Calculations on La$_3$Te$_5$ in P6$_3$/mcm with r2SCAN+rVV10 yield a unscreened plasma energy of free electrons of 2.86 eV, a least unscreened plasma energy over polarisations of 0.22 eV, a lowest plasmon of 1.32 eV, an interband onset of 1.31 eV, a width of clear window above plasmon of 0.00 eV and a sunlight absorbed by an opaque piece of 62 %.
Calculations on Ru$_5$ScY$_4$ in P4/mmm with r²SCAN yield a unscreened plasma energy of free electrons of 6.53 eV, a least unscreened plasma energy over polarisations of 5.97 eV, a lowest plasmon of 10.87 eV, a sunlight absorbed by an opaque piece of 40 %, a daylight through a 10 nm film of 38 % and a width of hyperbolic range of 0.00 eV.
Calculations on PdRhCa$_3$ in Fmmm with r²SCAN yield a unscreened plasma energy of free electrons of 4.12 eV, a least unscreened plasma energy over polarisations of 3.23 eV, a lowest plasmon of 9.41 eV, a plasmonic quality −ε1/ε2 at 633 nm of 0.03, a sunlight absorbed by an opaque piece of 45 % and a daylight through a 10 nm film of 38 %.
Calculations on ZnPt$_3$ in Cmmm with r²SCAN yield a unscreened plasma energy of free electrons of 7.13 eV, a least unscreened plasma energy over polarisations of 6.33 eV, a plasmonic quality −ε1/ε2 at 633 nm of 0.71, a sunlight absorbed by an opaque piece of 28 %, a daylight through a 10 nm film of 25 % and a width of hyperbolic range of 0.00 eV.